Relaxed structures from a DFT study of As on Si's site at the C core of the Frank partial of vacancy type in SiC (P63mc)

They can include metastable forms and reference structures, such as a clean host or a free molecule. Learned potentials proposed many of the starting structures, and made any amorphous part.

The defect in the dipole's cell (AsC360Si359, charge +1), relaxed in r2SCAN:
720
Lattice="15.9459 -19.0004 0.0069 16.0182 19.0004 0.1043 0 0 12.3107" pbc="T T T"
C 15.935 -9.073 0.031
Si 19.473 -8.433 0.049
C 14.197 -6.488 0.05
C 21.252 -8.997 0.052
C 19.482 -6.547 0.072
Si 15.984 -5.93 0.069
Si 21.237 -5.866 0.075
C 16.033 -4.06 0.105
C 21.254 -4 0.095
C 10.714 -3.711 0.067
Si 17.798 -3.438 0.111
Si 12.557 -3.34 0.104
C 8.982 2.856 0.119
Si 21.249 3.991 0.147
C 10.687 5.602 0.116
Si 7.116 5.751 0.064
C 16.01 5.93 0.124
C 21.275 5.852 0.106
Si 12.46 6.375 0.119
Si 17.771 6.571 0.116
C 7.125 7.653 0.065
C 12.468 8.252 0.097
C 17.768 8.464 0.091
Si 10.66 8.682 0.086
Si 15.991 9.078 0.091
C 10.663 10.562 0.065
C 17.877 -1.565 0.151
C 12.701 -1.515 0.189
Si 10.995 -0.88 0.241
Si 16.138 -0.936 0.162
Si 21.36 -0.914 0.151
C 16.128 0.929 0.194
Si 14.394 1.549 0.207
Si 19.541 1.551 0.223
C 14.295 3.408 0.163
C 19.493 3.422 0.157
Si 10.739 3.747 0.153
Si 16.034 4.056 0.153
C 11.042 0.91 0.289
C 21.277 0.916 0.305
Si 9.231 1.021 0.388
As 6.308 0.262 1.217
C 25.257 0.461 1.345
C 8.002 -3.319 1.403
C 2.62 -2.903 1.444
Si 4.443 -2.333 1.421
C 4.412 -0.372 1.363
Si 0.774 0.327 1.427
C 16.776 -16.751 1.47
C 18.613 -14.198 1.521
C 13.23 -14.036 1.5
Si 15.027 -13.486 1.513
Si 20.397 -13.511 1.549
C 15.04 -11.569 1.543
C 9.73 -11.097 1.518
Si 13.284 -10.821 1.536
C 7.945 -8.385 1.5
Si 11.515 -8.148 1.538
C 6.166 -5.674 1.476
Si 7.974 -5.234 1.46
Si 24.229 -1.104 1.539
C 30.887 -0.305 1.537
Si 27.182 0.533 1.478
C 6.317 2.37 1.495
Si 2.65 2.885 1.473
C 20.399 -11.587 1.574
Si 18.604 -10.993 1.562
C 18.598 -9.096 1.581
C 13.266 -8.929 1.555
C 23.924 -8.749 1.601
Si 16.829 -8.456 1.577
Si 22.118 -8.305 1.596
C 16.845 -6.568 1.604
C 22.118 -6.438 1.611
C 11.522 -6.265 1.556
Si 18.611 -5.937 1.614
Si 13.343 -5.834 1.592
Si 23.866 -5.711 1.601
C 18.648 -4.064 1.643
C 13.402 -3.984 1.639
C 23.845 -3.891 1.598
Si 20.399 -3.405 1.642
Si 9.826 -3.017 1.609
Si 25.497 -2.977 1.592
C 29.108 -2.933 1.566
C 27.363 2.522 1.562
Si 29.182 3.028 1.575
Si 8.056 3.328 1.637
Si 23.876 3.801 1.577
C 8.027 5.223 1.618
C 23.931 5.648 1.588
Si 25.752 6.005 1.601
Si 9.781 6.102 1.647
Si 20.415 6.509 1.643
C 9.797 7.981 1.628
Si 7.982 8.375 1.606
C 15.123 8.422 1.634
C 20.417 8.392 1.621
Si 23.994 8.723 1.608
Si 13.329 8.941 1.631
Si 18.655 9.076 1.625
C 13.319 10.841 1.608
C 18.641 10.977 1.606
Si 11.51 11.298 1.602
Si 22.202 11.412 1.601
Si 16.856 11.631 1.604
C 11.496 13.213 1.589
C 16.839 13.555 1.582
Si 13.215 14.087 1.581
Si 18.634 14.167 1.576
Si 14.967 16.755 1.554
Si 15.187 -3.419 1.65
C 15.283 -1.555 1.699
C 20.493 -1.544 1.684
Si 13.558 -0.917 1.726
Si 18.735 -0.937 1.694
Si 16.962 1.562 1.732
C 11.679 3.318 1.704
C 16.896 3.438 1.696
C 22.092 3.36 1.69
Si 13.413 3.989 1.696
Si 18.642 4.056 1.691
C 13.371 5.84 1.663
C 18.641 5.932 1.658
Si 15.126 6.536 1.658
C 9.954 -1.184 1.808
C 13.569 0.925 1.755
C 18.698 0.927 1.752
Si 11.832 1.504 1.806
Si 22.168 1.515 1.882
C 8.774 -0.072 2.042
C 7.306 -0.544 2.63
Si 24.477 1.276 2.831
Si 7.178 -2.536 2.901
C 14.036 -16.69 3.005
Si 15.864 -16.094 3.016
C 15.909 -14.171 3.048
Si 12.379 -13.296 3.044
Si 8.848 -7.851 3.039
C 8.834 -5.949 3.017
Si 5.311 -4.956 3.008
C 5.343 -3.002 2.967
C 1.702 -0.324 2.96
C 28.056 -0.269 3.04
Si 3.527 0.317 2.952
C 3.572 2.243 3.007
Si 17.706 -13.552 3.064
C 17.715 -11.635 3.094
C 12.382 -11.382 3.07
Si 15.94 -10.967 3.087
Si 21.262 -10.882 3.122
Si 10.636 -10.568 3.06
C 15.935 -9.073 3.109
C 21.252 -8.997 3.13
C 10.6 -8.676 3.07
Si 14.178 -8.366 3.101
Si 19.473 -8.433 3.127
Si 24.798 -8.041 3.141
C 14.197 -6.488 3.128
C 19.482 -6.547 3.15
C 24.8 -6.171 3.139
Si 15.984 -5.93 3.146
Si 10.665 -5.574 3.094
Si 26.521 -5.269 3.135
C 10.712 -3.708 3.145
Si 22.992 -3.317 3.136
C 26.493 -3.339 3.128
Si 28.155 -2.334 3.1
C 23.157 -1.42 3.11
Si 29.952 0.357 3.074
Si 5.374 2.936 3.06
C 24.697 3.094 3.095
Si 26.541 3.327 3.111
C 5.375 4.881 3.084
C 26.599 5.249 3.135
Si 7.116 5.752 3.148
Si 23.073 6.33 3.139
C 7.125 7.654 3.142
C 23.076 8.206 3.145
C 10.663 10.562 3.143
C 21.304 10.848 3.143
C 15.974 10.981 3.147
Si 14.173 11.552 3.142
Si 19.537 11.584 3.141
C 14.146 13.494 3.123
C 19.527 13.508 3.119
Si 15.925 14.186 3.118
C 15.9 16.117 3.096
Si 17.719 16.749 3.088
Si 21.237 -5.866 3.153
C 16.033 -4.06 3.183
C 21.254 -4 3.173
Si 17.798 -3.438 3.188
Si 12.555 -3.338 3.182
C 17.877 -1.565 3.229
Si 16.138 -0.936 3.24
Si 21.361 -0.914 3.229
C 8.988 2.863 3.199
C 14.294 3.409 3.24
C 19.493 3.422 3.234
Si 10.74 3.748 3.232
Si 21.249 3.991 3.225
Si 16.034 4.056 3.231
C 10.688 5.603 3.194
C 16.01 5.93 3.201
C 21.275 5.852 3.184
Si 12.46 6.375 3.197
Si 17.771 6.571 3.193
C 12.468 8.253 3.175
C 17.768 8.464 3.169
Si 10.66 8.682 3.165
Si 21.321 8.955 3.156
Si 15.991 9.078 3.169
C 12.696 -1.513 3.265
Si 10.989 -0.874 3.318
C 16.127 0.929 3.271
Si 14.393 1.55 3.284
Si 19.542 1.551 3.301
C 11.047 0.915 3.371
C 21.278 0.916 3.383
Si 9.234 1.028 3.475
Si 6.34 0.252 4.328
C 4.487 -0.352 4.428
C 25.257 0.461 4.423
C 16.774 -16.751 4.55
Si 7.971 -5.228 4.537
C 7.999 -3.314 4.479
C 2.626 -2.899 4.522
Si 4.451 -2.306 4.5
Si 0.773 0.327 4.51
C 18.612 -14.197 4.6
C 13.23 -14.036 4.578
Si 15.026 -13.485 4.591
Si 20.397 -13.509 4.632
C 15.04 -11.568 4.621
C 9.729 -11.097 4.595
Si 18.604 -10.993 4.64
Si 13.284 -10.821 4.614
C 13.265 -8.929 4.632
C 7.945 -8.385 4.577
Si 11.515 -8.147 4.616
C 11.521 -6.264 4.633
C 6.165 -5.673 4.554
C 29.108 -2.933 4.644
Si 24.229 -1.104 4.617
C 30.886 -0.305 4.616
Si 27.182 0.533 4.556
C 6.341 2.289 4.561
C 27.362 2.522 4.64
Si 2.648 2.885 4.556
Si 14.966 16.755 4.633
C 20.398 -11.585 4.653
C 18.597 -9.095 4.659
C 23.924 -8.749 4.679
Si 16.829 -8.456 4.655
Si 22.118 -8.305 4.674
C 16.845 -6.568 4.682
C 22.118 -6.438 4.688
Si 18.611 -5.937 4.692
Si 13.342 -5.833 4.669
Si 23.866 -5.711 4.678
C 18.649 -4.064 4.721
C 13.401 -3.984 4.716
C 23.845 -3.891 4.676
Si 15.187 -3.419 4.728
Si 20.399 -3.405 4.72
Si 9.822 -3.012 4.686
Si 25.497 -2.977 4.67
Si 29.182 3.028 4.653
Si 8.038 3.312 4.713
Si 23.876 3.801 4.655
C 8.026 5.217 4.696
C 23.931 5.648 4.666
C 13.372 5.84 4.741
C 18.641 5.932 4.736
Si 25.752 6.005 4.679
Si 9.778 6.099 4.725
Si 15.127 6.536 4.736
Si 20.415 6.509 4.721
C 9.797 7.98 4.706
Si 7.982 8.375 4.684
C 15.123 8.422 4.712
C 20.417 8.392 4.699
Si 23.993 8.723 4.685
Si 13.33 8.941 4.709
Si 18.655 9.077 4.703
C 13.319 10.841 4.686
C 18.641 10.977 4.684
Si 11.51 11.298 4.68
Si 22.202 11.413 4.68
Si 16.857 11.632 4.682
C 11.496 13.213 4.667
C 16.84 13.556 4.66
Si 13.215 14.087 4.658
Si 18.636 14.172 4.654
C 15.281 -1.554 4.776
C 20.493 -1.544 4.762
Si 13.556 -0.917 4.803
Si 18.735 -0.937 4.772
C 13.572 0.925 4.833
C 18.698 0.927 4.829
Si 16.962 1.562 4.809
C 11.681 3.319 4.783
C 16.896 3.438 4.773
C 22.092 3.36 4.768
Si 13.414 3.99 4.774
Si 18.642 4.056 4.769
C 9.952 -1.181 4.883
Si 11.835 1.506 4.885
Si 22.167 1.515 4.96
C 8.766 -0.069 5.117
C 7.283 -0.559 5.681
Si 24.477 1.276 5.909
C 5.345 -3 6.044
Si 7.178 -2.511 5.975
C 1.712 -0.323 6.034
Si 3.554 0.311 6.004
C 14.035 -16.69 6.083
Si 15.864 -16.094 6.094
C 15.909 -14.171 6.126
Si 17.706 -13.551 6.143
Si 12.378 -13.295 6.122
C 12.382 -11.382 6.148
Si 10.636 -10.568 6.137
C 10.6 -8.676 6.147
Si 8.848 -7.85 6.116
C 8.834 -5.948 6.093
Si 5.311 -4.949 6.085
C 28.056 -0.269 6.118
C 3.579 2.241 6.081
Si 5.394 2.916 6.112
C 17.715 -11.635 6.172
Si 15.939 -10.967 6.165
Si 21.263 -10.882 6.201
C 15.935 -9.073 6.186
C 21.252 -8.997 6.208
Si 14.178 -8.366 6.178
Si 19.473 -8.433 6.205
Si 24.798 -8.041 6.219
C 14.198 -6.488 6.205
C 19.482 -6.547 6.228
C 24.8 -6.171 6.216
Si 15.984 -5.93 6.224
Si 21.236 -5.866 6.23
Si 10.664 -5.573 6.171
Si 26.521 -5.269 6.212
C 10.711 -3.707 6.221
Si 22.992 -3.317 6.214
C 26.493 -3.339 6.206
Si 28.155 -2.334 6.178
C 23.157 -1.421 6.188
Si 29.952 0.357 6.152
C 24.696 3.094 6.172
Si 26.541 3.327 6.189
C 5.379 4.873 6.159
C 26.599 5.249 6.213
Si 7.115 5.749 6.223
Si 23.073 6.33 6.216
C 7.126 7.653 6.22
C 23.076 8.206 6.222
C 17.768 8.464 6.246
Si 10.66 8.681 6.242
Si 21.321 8.956 6.233
Si 15.991 9.078 6.246
C 10.663 10.562 6.221
C 21.304 10.848 6.221
C 15.974 10.982 6.225
Si 14.174 11.552 6.22
Si 19.537 11.586 6.219
C 14.147 13.494 6.2
C 19.528 13.508 6.197
Si 15.926 14.187 6.196
C 15.901 16.118 6.174
Si 17.722 16.751 6.164
C 16.034 -4.06 6.26
C 21.254 -4 6.25
Si 17.798 -3.438 6.266
Si 12.554 -3.338 6.258
C 17.877 -1.565 6.306
C 12.695 -1.512 6.342
Si 16.138 -0.936 6.316
Si 21.361 -0.914 6.307
C 16.129 0.929 6.349
C 8.988 2.863 6.274
C 14.295 3.409 6.318
C 19.493 3.422 6.312
Si 10.737 3.747 6.309
Si 21.249 3.991 6.303
Si 16.035 4.057 6.309
C 10.688 5.603 6.271
C 16.011 5.93 6.279
C 21.275 5.852 6.262
Si 12.459 6.375 6.275
Si 17.771 6.571 6.271
C 12.468 8.252 6.252
Si 10.986 -0.873 6.393
C 11.046 0.916 6.447
Si 14.395 1.55 6.362
Si 19.541 1.551 6.378
C 21.277 0.916 6.46
Si 9.229 1.025 6.547
Si 6.348 0.237 7.371
C 4.489 -0.355 7.503
C 25.257 0.461 7.5
C 16.777 -16.751 7.626
C 6.166 -5.672 7.631
Si 7.971 -5.226 7.614
C 8 -3.316 7.555
C 2.626 -2.9 7.599
Si 4.453 -2.306 7.573
Si 0.781 0.326 7.582
Si 27.182 0.533 7.634
C 6.345 2.287 7.636
Si 2.654 2.883 7.627
C 18.613 -14.198 7.677
C 13.23 -14.036 7.656
Si 15.026 -13.485 7.669
Si 20.401 -13.514 7.704
C 15.04 -11.568 7.698
C 20.399 -11.588 7.73
C 9.729 -11.097 7.673
Si 18.605 -10.994 7.718
Si 13.284 -10.821 7.691
C 18.598 -9.096 7.737
C 13.265 -8.929 7.71
Si 16.829 -8.456 7.733
C 7.945 -8.385 7.654
Si 11.515 -8.148 7.693
C 11.522 -6.265 7.71
Si 13.343 -5.833 7.746
Si 25.497 -2.977 7.748
C 29.109 -2.933 7.722
Si 24.229 -1.104 7.694
C 30.889 -0.305 7.693
C 27.362 2.522 7.718
Si 29.182 3.029 7.731
Si 23.876 3.801 7.733
C 23.931 5.648 7.743
C 11.496 13.213 7.744
C 16.841 13.557 7.738
Si 13.216 14.087 7.736
Si 18.636 14.173 7.731
Si 14.968 16.755 7.71
C 23.924 -8.749 7.756
Si 22.118 -8.305 7.752
C 16.845 -6.568 7.759
C 22.118 -6.438 7.766
Si 18.611 -5.937 7.77
Si 23.866 -5.711 7.756
C 18.648 -4.064 7.798
C 13.402 -3.984 7.792
C 23.845 -3.891 7.753
Si 15.187 -3.419 7.804
Si 20.399 -3.405 7.798
Si 9.821 -3.013 7.762
C 20.493 -1.544 7.839
Si 18.735 -0.937 7.85
Si 8.038 3.31 7.786
C 22.092 3.36 7.846
Si 18.642 4.056 7.847
C 8.027 5.217 7.774
C 13.372 5.84 7.818
C 18.641 5.932 7.814
Si 25.752 6.005 7.756
Si 9.778 6.098 7.802
Si 15.127 6.536 7.814
Si 20.415 6.509 7.799
C 9.797 7.98 7.784
Si 7.982 8.375 7.761
C 15.123 8.422 7.79
C 20.417 8.392 7.776
Si 23.993 8.723 7.762
Si 13.33 8.941 7.787
Si 18.655 9.077 7.781
C 13.319 10.841 7.763
C 18.641 10.977 7.761
Si 11.51 11.298 7.757
Si 22.202 11.414 7.757
Si 16.857 11.633 7.759
C 15.283 -1.555 7.853
Si 13.558 -0.917 7.878
C 13.573 0.925 7.91
C 18.698 0.927 7.907
Si 16.962 1.562 7.887
C 11.681 3.319 7.86
C 16.896 3.438 7.851
Si 13.413 3.99 7.852
C 9.951 -1.181 7.961
Si 11.837 1.506 7.958
Si 22.167 1.515 8.038
C 8.766 -0.071 8.195
C 7.284 -0.557 8.749
Si 7.18 -2.514 9.045
Si 24.477 1.276 8.987
C 5.346 -3.001 9.122
C 1.715 -0.323 9.112
Si 3.557 0.31 9.073
C 14.036 -16.69 9.16
Si 15.865 -16.094 9.169
C 15.909 -14.171 9.203
Si 17.706 -13.552 9.218
Si 12.379 -13.295 9.199
C 17.715 -11.635 9.249
C 12.382 -11.382 9.226
Si 15.94 -10.967 9.243
Si 10.636 -10.569 9.215
C 10.601 -8.677 9.225
Si 8.849 -7.852 9.193
C 8.836 -5.952 9.168
Si 10.666 -5.575 9.247
Si 5.312 -4.95 9.161
C 28.056 -0.269 9.195
Si 29.953 0.357 9.228
C 3.581 2.24 9.157
Si 5.395 2.916 9.178
C 24.696 3.094 9.25
C 5.379 4.872 9.236
Si 17.723 16.751 9.239
Si 21.263 -10.883 9.277
C 15.935 -9.073 9.264
C 21.252 -8.997 9.285
Si 14.178 -8.366 9.256
Si 19.473 -8.434 9.282
Si 24.798 -8.041 9.296
C 14.197 -6.488 9.283
C 19.482 -6.547 9.305
C 24.8 -6.171 9.294
Si 15.984 -5.93 9.301
Si 21.236 -5.866 9.308
Si 26.521 -5.269 9.29
C 16.033 -4.06 9.338
C 21.254 -4 9.328
C 10.715 -3.71 9.296
Si 17.798 -3.438 9.344
Si 12.556 -3.339 9.335
Si 22.992 -3.317 9.292
C 26.493 -3.339 9.283
Si 28.156 -2.334 9.255
C 23.157 -1.421 9.266
Si 26.54 3.327 9.267
C 26.599 5.249 9.291
C 10.688 5.603 9.349
Si 7.116 5.748 9.299
C 21.275 5.852 9.34
Si 23.073 6.33 9.294
Si 17.771 6.571 9.349
C 7.126 7.653 9.298
C 23.076 8.206 9.3
C 12.468 8.252 9.33
C 17.768 8.464 9.324
Si 10.66 8.681 9.32
Si 21.321 8.956 9.311
Si 15.991 9.078 9.324
C 10.663 10.562 9.298
C 21.304 10.848 9.298
C 15.974 10.982 9.302
Si 14.174 11.552 9.298
Si 19.538 11.586 9.296
C 14.147 13.494 9.278
C 19.529 13.509 9.274
Si 15.927 14.187 9.273
C 15.902 16.118 9.252
C 17.877 -1.565 9.384
C 12.7 -1.513 9.418
Si 16.138 -0.936 9.394
Si 21.36 -0.914 9.384
C 16.128 0.929 9.427
Si 14.394 1.549 9.44
C 8.989 2.864 9.351
C 14.295 3.409 9.396
C 19.493 3.422 9.39
Si 10.738 3.748 9.386
Si 21.249 3.991 9.38
Si 16.034 4.056 9.387
C 16.01 5.93 9.357
Si 12.46 6.375 9.352
Si 10.994 -0.875 9.465
C 11.052 0.915 9.522
C 21.277 0.916 9.538
Si 19.541 1.551 9.456
Si 9.24 1.029 9.613
Si 6.336 0.256 10.415
C 8.009 -3.33 10.625
Si 4.454 -2.307 10.648
C 4.494 -0.353 10.587
C 25.257 0.461 10.578
C 16.776 -16.751 10.702
C 13.23 -14.036 10.733
Si 15.027 -13.485 10.746
C 7.945 -8.385 10.732
C 6.167 -5.673 10.708
Si 7.976 -5.237 10.688
C 2.628 -2.899 10.677
Si 0.776 0.327 10.655
Si 27.182 0.533 10.711
C 6.345 2.286 10.714
Si 2.651 2.884 10.7
C 18.613 -14.198 10.753
Si 20.398 -13.51 10.777
C 15.04 -11.569 10.776
C 20.399 -11.586 10.807
C 9.73 -11.097 10.75
Si 18.604 -10.993 10.795
Si 13.284 -10.821 10.769
C 18.597 -9.096 10.814
C 13.266 -8.929 10.787
C 23.924 -8.749 10.834
Si 16.829 -8.456 10.81
Si 22.118 -8.305 10.829
Si 11.515 -8.148 10.77
C 16.845 -6.567 10.837
C 22.118 -6.438 10.844
C 11.522 -6.265 10.788
Si 18.611 -5.937 10.847
Si 13.343 -5.833 10.824
Si 23.866 -5.711 10.834
C 23.845 -3.891 10.831
Si 9.83 -3.022 10.838
Si 25.497 -2.977 10.825
C 29.108 -2.933 10.799
Si 24.229 -1.104 10.772
C 30.887 -0.305 10.77
C 27.363 2.522 10.795
Si 29.182 3.028 10.808
Si 23.876 3.801 10.81
C 23.931 5.648 10.821
Si 25.752 6.005 10.834
Si 7.982 8.375 10.838
Si 23.994 8.723 10.84
C 13.319 10.841 10.841
C 18.641 10.977 10.839
Si 11.51 11.298 10.835
Si 22.202 11.413 10.834
Si 16.857 11.633 10.837
C 11.496 13.213 10.822
C 16.841 13.557 10.816
Si 13.216 14.087 10.813
Si 18.637 14.172 10.808
Si 14.967 16.755 10.786
C 18.648 -4.064 10.876
C 13.401 -3.984 10.871
Si 15.187 -3.419 10.883
Si 20.398 -3.405 10.875
C 15.282 -1.555 10.931
C 20.493 -1.544 10.917
Si 18.735 -0.937 10.927
Si 8.039 3.311 10.862
C 11.679 3.318 10.938
C 16.896 3.438 10.929
C 22.092 3.36 10.924
Si 13.413 3.989 10.93
Si 18.642 4.056 10.924
C 8.027 5.216 10.851
C 13.371 5.84 10.896
C 18.641 5.932 10.891
Si 9.778 6.098 10.879
Si 15.127 6.536 10.891
Si 20.415 6.509 10.876
C 9.796 7.98 10.862
C 15.123 8.422 10.867
C 20.417 8.392 10.854
Si 13.329 8.941 10.864
Si 18.655 9.077 10.858
C 9.975 -1.191 11.039
Si 13.558 -0.918 10.957
C 13.571 0.924 10.989
C 18.698 0.927 10.985
Si 11.834 1.504 11.036
Si 16.962 1.562 10.965
Si 22.167 1.515 11.116
C 8.783 -0.1 11.248
C 7.373 -0.617 11.678
Si 7.196 -2.556 12.12
Si 3.532 0.315 12.137
Si 24.477 1.276 12.064
C 14.036 -16.69 12.238
Si 15.865 -16.094 12.247
C 8.836 -5.951 12.249
Si 5.314 -4.955 12.239
C 5.351 -2.995 12.2
C 1.706 -0.323 12.187
C 3.577 2.24 12.234
Si 5.38 2.934 12.242
C 15.91 -14.171 12.28
Si 17.706 -13.552 12.296
Si 12.379 -13.296 12.277
C 17.715 -11.636 12.327
C 12.382 -11.382 12.303
Si 15.94 -10.967 12.32
Si 10.636 -10.569 12.293
C 10.601 -8.677 12.303
Si 14.178 -8.366 12.334
Si 8.849 -7.852 12.272
Si 10.666 -5.576 12.327
Si 28.156 -2.334 12.333
C 23.157 -1.421 12.343
C 28.057 -0.269 12.273
Si 29.953 0.357 12.306
C 24.696 3.094 12.328
Si 26.541 3.327 12.344
C 5.377 4.878 12.311
C 15.9 16.118 12.329
Si 17.719 16.749 12.315
Si 21.262 -10.882 12.354
Si 24.798 -8.041 12.374
C 24.8 -6.171 12.372
Si 26.521 -5.269 12.367
Si 22.992 -3.317 12.369
C 26.493 -3.339 12.361
C 26.599 5.249 12.368
Si 23.073 6.33 12.372
C 23.076 8.206 12.378
Si 21.321 8.955 12.389
C 21.304 10.848 12.376
C 15.974 10.982 12.38
Si 14.174 11.552 12.375
Si 19.538 11.584 12.374
C 14.146 13.494 12.355
C 19.529 13.509 12.352
Si 15.926 14.187 12.35
